First-principles data

[ωB97M-V//ωB97X-D3(BJ)] intermediate of the gas-phase ligand exchange Ta((CH3)3CN)(N(CH3)2)3 + AlH3 → TaH((CH3)3CN)(N(CH3)2)2 + AlH2(N(CH3)2), singlet, both breaking and forming bonds present (remark: not checked against measurements): H_rel (298 K, separated reactants as zero) = -154.0 kJ mol⁻¹
[PBE0-D3(BJ)//ωB97X-D3(BJ)] gas-phase dissociative electron attachment e⁻ + Cu(acac)(OH2) → Cu(acac)⁻ + H2O, acac: acetylacetonato (remark: not checked against measurements): thermodynamic threshold (T = 0 K) = 0.26 eV
[HSE06 on r²SCAN geometries] a-InGaZnO (In:Ga:Zn = 3:1:2), O atom (neighbours Ga at 1.89 Å (which has 4 O), In at 2.19 Å (4 O), In at 2.20 Å (6 O), In at 2.57 Å (5 O); 3.39 Å from the defect) at an O vacancy (charge +1; the missing O was bonded to 1 In, 1 Ga and 2 Zn; nearest metals Ga at 1.8 Å, In at 2.0 Å, Zn at 2.6 Å, Zn at 2.8 Å and Zn at 2.9 Å) (remark: a learned potential made the glass; the structure isn't a minimum in HSE06; this form is never the stable one in HSE06): s-orbital spin population in the atom's PAW sphere = 0.006 electrons, p contribution to the atom's net spin in its projector augmented-wave (PAW) sphere = 0.061 electrons
[scalar-relativistic LDA] free pair of neutral technetium and bismuth atoms, state: lowest found, energy reference: free atoms (remark: not checked against measurements; lacks spin-orbit coupling, which matters here): potential energy of interaction with the atoms 2 Å apart = -0.125 eV, potential energy of interaction with the atoms 2.2 Å apart = -2.761 eV, potential energy of interaction with the atoms 2.4 Å apart = -3.396 eV
[transition-state theory on r²SCAN+rVV10 (no better than guessing on published processes)] bare Cu(111) vs. a-SiO2 (4.1 OH/nm²), initial uptake of HfI4 after the inhibitor butanethiol (100 Pa; a layer with a one-molecule gap in each cell wherever it stays), 10 Pa precursor partial pressure (remark: this method missed its lab check on sticking probabilities; first steps on ideal surfaces, not a film's selectivity; one patch of a glass that a learned potential made; the limits are for a further step that takes 1 s or no time; the reference surface relaxed to a lower form; the slab has a lower form; this approach missed its lab check on selectivity; uptake on Cu(111) is rough): lower bound on the uptake rate on Cu(111) relative to that on SiO2 at 150 °C, as log10 = -15.6, lower bound on the uptake rate on Cu(111) relative to that on SiO2 at 250 °C, as log10 = -15.9, upper limit of log10(R_Cu(111)/R_SiO2) for uptake at 150 °C = -11.7, upper limit of log10(R_Cu(111)/R_SiO2) for uptake at 250 °C = -10.6
[HSE06 on r²SCAN+rVV10 geometries] w-GaN:Lu with Lu at 16.7% of cation sites, film orientation (0001), +1% biaxial strain, single quasi-random Ga40Lu8N48 supercell, lowest unconstrained path located for switching 48 formula units: computed energy gap (at the transition state) = 2.9 eV
[r²SCAN + Boltzmann transport] D022 Al3Hf(112) with one adsorbed Cl atom per cell, surface unit cell of area 116 Å² (remark: this method missed its lab check on pure metals): non-specularity 1 − p of electron scattering (0 if specular) = 0.854, resistivity increase due to surface scattering times film thickness, per surface, for thick films, averaged over the direction of current flow = 22.62 μΩ cm nm, dρ/d(1/t) per surface in the thick-film limit, J ∥ [11-1] = 27.89 μΩ cm nm, dρ/d(1/t) per surface in the thick-film limit, J ∥ [1-10] = 17.37 μΩ cm nm, per-defect diffuse scattering cross section = 17.3 Å², Δ(ρt) relative to the clean surface, per defect per nm² = 4.58 μΩ cm nm
[r²SCAN+rVV10] w-Al0.67Sc0.33N:Gd with Gd at 8.33% of cation sites, relaxed lattice parameters and positions (zero stress), one Al28Sc16Gd4N48 SQS, no configurational averaging: cell volume per cation = 24.17 Å³, c/a ratio = 1.516, mean wurtzite internal parameter u = 0.3985
[transition-state theory on r²SCAN+rVV10] clean molybdenum (110) surface, bis(acetylacetonato)dioxomolybdenum adsorbed on a full inhibitor layer of acetylacetone (enol) (bound by Hacac → C5H7O2* + ½ H2; 3.3 per nm²), in-plane cell area 1.54 nm² (remark: not checked against measurements; with estimated vibrations): Arrhenius activation energy E_a,des for desorption of the intact molecule, T = 250 °C = 0.78 eV, log10 of the attempt frequency for molecular desorption in s⁻¹ at 250 °C = 18.6, lg(k_des/s⁻¹), molecular desorption, T = 150 °C = 9.3, lg(k_des/s⁻¹), molecular desorption, T = 250 °C = 11.1, lg(k_des/s⁻¹), molecular desorption, T = 350 °C = 12.3
[PBE0-D3(BJ)/SMD//B3LYP-D4] reaction of HF with GaCl2(H2O)–AsH2 (model compound for GaAs) that cleaves the Ga–As linkage in aqueous solution, extra explicit waters: 3, etchant: 1 M, path: new group binds to the metal first (remark: this method missed its lab check; the change with temperature is unreliable; the metal has fewer neighbors than in many solids, so may react far more easily than its film; the metal may hold too few waters; ωB97M-V's barriers on metals are below measured ones): common logarithm of the transition-state theory (TST) rate per bond per second in 1 molar etchant at 80 °C = 5.8
[r²SCAN ΔSCF on r²SCAN+rVV10 geometries] NH2/NH-terminated β-Si3N4(0001) with 6.0 NH2 nm⁻² and 6.0 NH nm⁻², Al atom (in C4H10Al; bonded to 2 C, and to 3 N of the surface) of the adsorbed product of the step N-H* + AlEt3 → N-AlEt2* + C2H6, surface coverage 0.67 nm⁻² (remark: its lab check passed, but had no case like this; its calibration, in a metal, may not carry over; the product may have lower forms): Al 2p3/2 core-electron binding energy (CEBE) from the adsorbate-free substrate's vacuum level on a scale anchored to one measured line = 76.51 eV
[harmonic transition-state theory on optB88-vdW//rev-vdW-DF2] IrI(a) → Ir(a) + I(a) dissociation step on the Ir(111) facet (remark: the same calculation in rev-vdW-DF2 missed its lab check on barriers): log10 of the rate constant of the forward reaction in s⁻¹ at 200 °C = 7.6, log10 of the rate constant of the forward reaction in s⁻¹ at 300 °C = 8.4, log10 of the rate constant of the forward reaction in s⁻¹ at 400 °C = 9.0, log10 of the reverse rate constant in s⁻¹ at 300 °C, per site at unit coverages = 10.8